NiPt4Al5 [P4/mmm] by GGA-PBEsol (remark: without LO-TO splitting) -> highest zone-center phonon frequency 372 cm-1
TlNbO3 [R3m] by HSE -> calculated band gap 2.6 eV
Pd3Si2 [R-3m] by LDA -> density of states within about 0.2 eV of the Fermi level 0.481 states/eV per atom
Fe2Rh [Fd-3m] by v2-sregTM -> density of states within about 0.2 eV of the Fermi level 1.346 states/eV per atom, spin polarisation near the Fermi level 52.19 %, largest spin moment on one atom 1.950 μB